Simulation summary

compound  system  method  distance between the central V atom and a coordinating O atom [Å]  smallest O–V–O bond angle [degrees]  maximum O-V-O angle [degrees]
gaseous V(OMe)4⁻  triplet, anion of: tetramethoxovanadium  ωB97X-D3(BJ)  1.888  106  115